Crystal	Symmetry	Functional	Remark	Result
Ba3SbF4	P4/mmm	r²SCAN+rVV10	-	minimum plasma energy over polarizations 0.03 eV; flat-surface solar absorptance 61 %; −Re(ε)/Im(ε) at a wavelength of 1550 nm 5.81; power reflection coefficient at 1550 nm 66 %; visible light transmission (VLT) at 10 nm film thickness 98 %; reflectance contrast between polarisations at 1550 nm 81 points
KCuSe	P63/mmc	r²SCAN+rVV10	-	enthalpy of formation -0.80 eV/atom
Sr2ClF3	P-3m1, trigonal	hybrid DFT (HSE06)	-	calculated smallest direct gap 7.57 eV
Er4YAl15	R-3m, rhombohedral	DFT (r2SCAN)	4f moments left out	net magnetic moment μ 0.00 μB/atom
Tm2Hg4Zn3	C2/m, monoclinic	a learned potential, Reuss's bound at 300 K, on a structure that the potential relaxed and DFT didn't	-	Reuss bulk modulus at 300 K from a machine-learning interatomic potential 70.2 GPa
Li3P	P6/mmm, hexagonal	time-dependent LDA	-	energy of the dominant peak in the electron energy-loss spectrum from time-dependent DFT 12.2 eV
Cs2LiCrCl6	Fm-3m	r²SCAN+rVV10	-	enthalpy of formation -2.06 eV/atom
BaSrTi2N4	P4mm	hybrid DFT (HSE06)	-	calculated smallest direct gap 1.98 eV
Hg2NbS2	Cmc21	r²SCAN+rVV10	-	net magnetic moment μ 0.00 μB/atom
BaCd2I2Br4	I4/mmm	r²SCAN+rVV10	-	net magnetic moment μ 0.00 μB/atom
Li4PdPt3H4	P4/mmm, tetragonal	DFT-PBEsol	-	ρph(300 K) along the most conductive axis 2.13 μΩ·cm; ratio of the resistivity along the least conductive direction to that along the most conductive 2.18; resistivity due to phonon scattering at 77 K, calculated with Ziman's formula 0.45 μΩ·cm; temperature coefficient of the phonon-limited resistivity at 300 K 0.509 % per K; Drude relaxation time at 300 K 23.9 fs; PBEsol plasma energy 7.83 eV
NICl	C2/m	r²SCAN+rVV10	-	mass density 3.22 g/cc; E_hull (compound itself excluded from the hull) 40 meV per atom; crystal binding energy relative to isolated atoms 2.66 eV/atom